Calculated properties

1. wurtzite gallium(III) nitride, Mn-F pair (Mn_{Ga}–Fᵢ), charge -1, spin 2, about Cs symmetry, nucleus: Ga with 4 N at 1.94 to 1.96 Å, 3.2 Å from the atom with the most spin: DD-PBE0 on HSE06 geometries C_Q(⁶⁹Ga) -4.10 MHz, atomic spin population (Voronoi partitioning) 0.008 electrons
2. alpha-aluminum oxide, C-C pair (CAl–CO), charge 0, spin 1/2, about C1 symmetry, nucleus: O with 1 C at 1.36 Å and 3 Al at 1.93 to 2.23 Å, 2.36 Å from the atom with the most spin: HSE a_iso(¹⁷O) -15.9 MHz, axial component of the ¹⁷O hyperfine tensor, (A∥ − A_iso)/2 -5.13 MHz, quadrupolar coupling constant χ of oxygen-17 -8.80 MHz, η_EFG 0.26, atomic spin population (Voronoi partitioning) 0.022 electrons, s-projected spin magnetization within the atom's PAW sphere 0.002 electrons
3. H₂O₂* → 2 OH* reaction on the (111) facet of Rh carrying 1.9 EtCp ligands per nm², 1.57 nm² of surface per periodic cell: RPBE//rev-vdW-DF2 (remark: not checked against measurements) ΔE_rxn (species adsorbed separately) -2.17 eV
4. monoclinic hafnia (P2₁/c), Ba-C pair (BaHf–CO), minimum-energy configuration at every charge state: HSE (remark: not checked against measurements) ΔE_f (q = +2, E_F = E_VBM) at a hydrostatic volume change ΔV/V_0 = -1.5% 333 meV, ΔE_f (q = +2, E_F = E_VBM) at a hydrostatic volume change ΔV/V_0 = +1.5% -374 meV, ΔE_form (-2% biaxial strain, (001) plane, q = +2, E_F at VBM) 366 meV, ΔE_form (+2% biaxial strain, (001) plane, q = +2, E_F at VBM) -546 meV, ΔE_f (q = +2, E_F = E_VBM) at -1% strain under uniaxial stress along [100] 25 meV, ΔE_f (q = +2, E_F = E_VBM) at +1% strain under uniaxial stress along [100] -47 meV
5. ordered Hf₀.₅Zr₀.₅O₂ (Pc), F-Mg pair (FO–MgHf), polar orthorhombic phase, Hf and Zr in alternate (001) planes, charge 0, spin 1/2, on the O site with 1 Hf and 2 Zr at a mean 2.11 Å, about C1 symmetry, nucleus: Zr with 7 O at 2.01 to 2.27 Å, 2.27 Å from the atom with the most spin: HSE (remark: this charge is never the stable one; the isotropic part lacks core polarization) anisotropic component (A∥ − A_iso)/2 of the ⁹¹Zr hyperfine tensor 0.25 MHz
6. gas-phase dissociative electron attachment e⁻ + GeH3(NEt2) → GeH2(NEt2)⁻ + H: CCSD(T)//ωB97X-D3(BJ) (remark: not checked against measurements) thermochemical threshold E_th(0 K) 1.83 eV
7. amorphous indium-zinc oxide (5:1 In:Zn), O atom (bonded to 3 In and 1 Zn at 1.95 to 2.23 Å), defect-free, melt-quenched sample 4: r2SCAN with semicore states (remark: such values missed their lab check; a learned potential made the glass) ¹⁷O quadrupole coupling constant (C_Q) 2.69 MHz
8. hydroxylated rutile SnO₂(110) slab, 4.7 terminal OH and 4.7 μ-OH per nm², Ga atom (in C2H6Ga; bonded to 2 C, and to 2 O of the surface) of the adsorbed product of the step O-H* + GaMe3 → O-GaMe2* + CH4, 0.78 nm⁻² coverage: HSE06 ΔSCF on r2SCAN+rVV10 geometries (remark: not checked against measurements; the product may have lower forms) Ga 2p3/2 binding energy minus that of Ga bonded to 3 C in gaseous trimethylgallium -0.82 eV
9. zircon (ZrSiO₄), N replacing O (NO), charge +3, spin 1, about C1 symmetry, nucleus: O with 1 Si at 1.62 Å and 2 Zr at 2.16 to 2.27 Å, 2.53 Å from the atom with the most spin: HSE (remark: this charge is never the stable one; a lower, rearranged state exists) a_iso(¹⁷O) -8.42 MHz, axial component of the ¹⁷O hyperfine tensor, (A∥ − A_iso)/2 -4.68 MHz, quadrupolar coupling constant χ of oxygen-17 -2.62 MHz, η_EFG 0.73, atomic spin population (Voronoi partitioning) 0.050 electrons, s-projected spin magnetization within the atom's PAW sphere 0.002 electrons
10. dangling bond on a Si atom bonded to three Si, with added NH₂, near the interface of HfO₂ on Si(001), bottom interface Si(001)/HfO₂, no. 2, 0.7 Å on the Si side: HISS (remark: one site in one model; shallow levels aren't counted; a lower structure may be missing; the passivant also bonds to other atoms; its depth differs with its charge) Fermi-level-independent charge state within the band gap of Si 0.00 e
11. Ni(CO)₄ on Si-terminated NiSi₂(111) with 7.8 Cl atoms per nm² preadsorbed, 1.15 nm² of surface per periodic cell: rev-vdW-DF2 internal Ni-C bond length of the adsorbate 1.81 Å, internal C-O bond length of the adsorbate 1.15 Å
12. bare Si₀.₂₅Ge₀.₇₅(001)-2×1, band of the symmetric B-H stretch of BH2 bonded to Si (one mode per cell) at the reacting site after the step BH3(g) → BH2* + H* (at the two atoms of one dimer (bare Si and bare Si)), cell covering 2.5 square nanometres: r2SCAN+rVV10 (remark: not checked against measurements; the product may have lower forms) per-cell infrared absorption intensity for light polarized normal to the surface 27 km/mol
13. cobalt adatom on copper (110): transition-state theory on RPBE with r2SCAN+rVV10's prefactor (remark: the same calculation in r2SCAN+rVV10 missed its lab check on barriers; the adatom is metastable, as it's lower once it enters or rearranges the surface; the prefactor is assumed, and may be tenfold off) rate constant k_hop(25 °C) per path, easiest direction 1.7e+07 s⁻¹, rate constant k_hop(100 °C) per path, easiest direction 2e+08 s⁻¹, rate constant k_hop(250 °C) per path, easiest direction 3.5e+09 s⁻¹, rate constant k_hop(400 °C) per path, easiest direction 1.7e+10 s⁻¹
14. interstitial H in amorphous In-Ti-O with an In/Ti atomic ratio of 5/1, averaged over samples, Fermi level at E_C, chemical potential from ½H₂: HSE06 (relaxed in HSE06) (remark: a learned potential made the glass; not checked against measurements; single trapped electrons weren't searched, and may be lower in hybrids) ΔE_f of the most stable configuration among the sites, q = +1 -1.09 eV, formation energy E_f at the most favorable site for charge -1, with the -1 state restricted to the hydride 0.62 eV
15. Mo3Si (Pm-3n), Ag migration by the vacancy mechanism, on Mo's site, paired with a vacancy of Mo: RPBE on r2SCAN geometries (remark: the same calculation in r2SCAN missed its lab check; an upper bound) extrinsic diffusion activation energy (fixed vacancy concentration) 1.70 eV
16. bare cubic TaN(100), distorted, surface Ta atom (bonded to 3 N, and to O of the adsorbate; 0.1 Å above the adsorbate-free surface's top heavy atom) beside adsorbed atomic O, coverage 0.65 per nm²: PBEsol ΔSCF on r2SCAN+rVV10 geometries (remark: its lab check passed, but had no case like this; the thin slab distorts; the surface is metastable, as it has a lower form; a lower magnetic state wasn't used; the slab is probably too thin, so it may be 0.4 eV off; a bond of the surface opens) Ta 4f7/2 chemical shift referenced to the substrate's own Ta 4f7/2 line 0.11 eV
17. NH₃-promoted hydrolytic cleavage of the Si–N bond of Si(OSiH₃)₂(NH₂)-NHSiH₃ (a cluster representing silicon oxynitride) in water, microsolvated by 3 extra waters, 1 mol/L etchant, associative route: PBE0-D3(BJ)/SMD//B3LYP-D4 (remark: this method missed its lab check) ΔG(separated reactants → reactant complex) at 25 °C 21.4 kJ/mol, Gibbs free energy difference ΔG at 25 °C of transition state 1 (Si-O formation accompanied by H transfer) with respect to the sum of the isolated reactants 44.3 kJ/mol, ΔG of the first intermediate (adduct) vs. separated reactants at 25 °C 40.1 kJ/mol, Gibbs free energy of the second transition state (H transfer) relative to the separated reactants at 25 °C 42.1 kJ/mol, Gibbs free energy of the second intermediate (adduct) relative to the separated reactants at 25 °C 0.0 kJ/mol, G_rel of the 3rd intermediate (adduct, T = 25 °C, zero at isolated reactants) 14.7 kJ/mol
18. (110) ZnF₂ surface, reaction Zn* + 2 F* + 2 H2O(g) → Zn vacancy + Zn(OH)2(g) + 2 HF(g) at a top Zn atom (originally bonded to 5 F), simulation cell with a 1.65 nm² cross-section parallel to the surface: rev-vdW-DF2//r2SCAN+rVV10 (remark: r2SCAN+rVV10 missed its lab check on which materials etch) total reaction energy per atom removed 3.66 eV
19. (2×1)-reconstructed Si₀.₅Ge₀.₅(100) surface with each dimer atom terminated by one fluorine atom, etch step F2(g) → F (on a further Ge and a further Si) + F (on the site's neighbour Si), with the surface's Ge-Si parted (the first reaction of F2 near the Ge-Si back bond of (*Ge)(*Si)(*SiF)GeF), at a site with one Ge that starts bonded to F at 1.75, Si at 2.40, Si at 2.47 and Ge at 2.44 Å, 1.22 nm² cell: r2SCAN+rVV10 (remark: one random arrangement of the alloy) change in outward dipole moment per cell from the initial surface to the adsorbed products -0.01 e Å
20. aqueous oxidation of the Si-Si bond of SiH(OH)-SiH2 in the ring SiH(OH)(SiH2)5 (a cluster model of amorphous silicon) by H2O2, microsolvated by 3 additional H2O, c(etchant) = 1 mol/L, oxidation in multiple steps: LC-ωPBE-D3(BJ)/SMD//B3LYP-D4 (remark: this method missed its lab check) ΔG(separated reactants → reactant complex) at 25 °C 20.9 kJ/mol, Gibbs free energy of the first transition state (Si-O bond formation and 3 H transfers) relative to the separated reactants at 25 °C 93.1 kJ/mol, Gibbs free energy of the intermediate (adduct) relative to the separated reactants at 25 °C 83.7 kJ/mol, ΔG(TS2) vs. separated reactants (Si–O forming, Si–Si and O–O breaking, 2 H transfers, 25 °C) 106.1 kJ/mol, G(product complex) − G(separated reactants) at 25 °C -490.6 kJ/mol
21. AlN in the flat-layer P6_3/mmc-type hexagonal structure (planarity imposed), with Ca on 16.7% and Hf on 16.7% of cation sites, on a wurtzite-phase (0001) template at +3% epitaxial strain, single quasirandom Al₃₂Ca₈Hf₈N₄₈ supercell: LDA (remark: not checked against measurements) lattice parameter a 3.376 Å, cell parameter c 4.428 Å
22. H-decorated N dangling bond at an Si–N–Si site close to the Si₃N₄-on-Si(001) interface, at a depth of 3.3 Å in amorphous Si₃N₄ from interface 2: r²SCAN (remark: one site in one model; this method missed its lab check) length of the N-H bond, charge 0 1.016 Å, harmonic N-H stretch wavenumber, charge state 0 3421 1/cm, N-H stretching-mode wavenumber including anharmonicity, charge state 0 3223 1/cm, harmonic N-D stretch wavenumber at charge state 0 2499 1/cm, N-D local vibrational mode (LVM) frequency with anharmonic correction, charge state 0 2394 1/cm
23. MgZnSe2 (P-4m2), Ge on Se's site, an ordered alloy: DD-RSH-CAM ε(2+/1+) − E_v 1.21 eV, E_c − ε(2+/1+) 2.54 eV, ε(1+/0) − E_v 1.50 eV, E_c − ε(1+/0) 2.25 eV, ε(0/1-) − E_v 2.39 eV, E_c − ε(0/1-) 1.36 eV
24. H/Si(001)-(2×1), band of the bend of SiH bonded to three Si (2 modes per cell) at the reacting site before the step H* + H* → H2(g) (at neighbouring atoms of two dimers in one row (Si-H and Sn-H)), cell covering 2.4 square nanometres: rev-vdW-DF2 intensity-weighted mean harmonic frequency 590 1/cm